When tetragonal Cu2EuF8 (I422, #97) is calculated with r2SCAN+rVV10, the energy of formation is -2.50 eV per atom.
We ran hybrid DFT (HSE06) on rhombohedral calcium carbonate (R3m, #160) and found that its energy of formation is -2.28 eV per atom. As measured, CaCO3 (calcite, R-3c) has a formation enthalpy of -1206.9 kJ/mol (298 K).
We ran DFT (r2SCAN) on orthorhombic CsCuTe2 (Pmmm, #47) and found that its energy of formation is -0.57 eV per atom.
We ran DFT (r2SCAN) on Fe3Ni20B6 (Fm-3m) and found that its energy of formation is -0.23 eV per atom.
When cubic Br6In2Zr (Fm-3m, #225) is calculated with r2SCAN+rVV10, the energy of formation is -1.22 eV per atom.
When trigonal As2AuNi (P-3m1, #164) (spin-paired calculation) is calculated with DFT (r2SCAN), the energy of formation is -0.08 eV per atom.
We ran DFT (r2SCAN) on tetragonal BiNi9Ta2 (I4/mmm, #139) and found that its energy of formation is -0.15 eV per atom.
When scheelite-type O4OsRb is calculated with DFT (r2SCAN), the energy of formation is -1.40 eV per atom.
When tetragonal thorium oxytelluride (P4/nmm, #129) is calculated with r2SCAN+rVV10, the energy of formation is -2.93 eV per atom.
We ran DFT (PBEsol) on tetragonal LuO4U (P4/mmm, #123) and found that its energy of formation is -3.45 eV per atom.
We ran r2SCAN+U on cubic Co5LiO8 (F-43m, #216) and found that its energy of formation is -1.35 eV per atom.
We ran DFT (PBE) on monoclinic Ca2O6SnZr (P2_1/c, #14) and found that its energy of formation is -2.77 eV per atom.
When BaI8 (Cmme) is calculated with DFT (PBE), the energy of formation is -0.61 eV per atom.
We ran r2SCAN+rVV10 on cubic copper(I) tetracyanoborate (P-43m, #215) and found that its energy of formation is 0.22 eV per atom.
We ran DFT (r2SCAN) on AlSbSiO6 (P312) and found that its energy of formation is -2.46 eV per atom.
When OsSe2 (Pa-3) is calculated with HSE06+D3, the energy of formation is -0.44 eV per atom. When it is measured, the formation enthalpy is -28.7 kcal/mol (298 K).
We ran r2SCAN+rVV10 on tetragonal CeCuNSe (P4/nmm, #129) and found that its energy of formation is -1.30 eV per atom.
When monoclinic AsCo2S3 (P2_1, #4) is calculated with DFT (r2SCAN), the energy of formation is -0.44 eV per atom.
When trigonal Cl6InTl3 (P312, #149) is calculated with HSEsol, the energy of formation is -1.08 eV per atom.
When tetragonal Pt2Sc2Sn (P4/mbm, #127) is calculated with DFT (r2SCAN), the energy of formation is -1.16 eV per atom.
We ran DFT (PBE) on CsBi (P3121) and found that its energy of formation is -0.35 eV per atom.
We ran DFT (r2SCAN) on orthorhombic Pd3Sb (Pmmn, #59) and found that its energy of formation is -0.39 eV per atom.
We ran DFT (r2SCAN) on rhombohedral barium hexafluorozirconate (R-3m, #166) and found that its energy of formation is -4.13 eV per atom.
We ran DFT (r2SCAN) on orthorhombic lanthanum titanium oxynitride (I2_12_12_1, #24) and found that its energy of formation is -2.99 eV per atom.
We ran DFT (r2SCAN) on orthorhombic AsCaFe2N (Cmcm, #63) and found that its energy of formation is -0.68 eV per atom.
We ran DFT (r2SCAN) on TmAg4Al (Cmc21) and found that its energy of formation is -0.25 eV per atom.
We ran DFT (r2SCAN) on cubic OsSbTa (F-43m, #216) and found that its energy of formation is -0.34 eV per atom.
We ran DFT (PBE) on hexagonal lithium zinc antimonide (P6_3mc, #186) and found that its energy of formation is -0.37 eV per atom.
We ran DFT (r2SCAN) on monoclinic Cs4O7P2 (C2/m, #12) and found that its energy of formation is -2.40 eV per atom.
When NpFeSi2 (P21/m) is calculated with DFT (r2SCAN), the energy of formation is -0.52 eV per atom.
We ran DFT (PBE) on orthorhombic Ge2LiSr (Pnma, #62) and found that its energy of formation is -0.53 eV per atom.
When orthorhombic IrPS (Pmn2_1, #31) is calculated with DFT (PBE), the energy of formation is -0.72 eV per atom.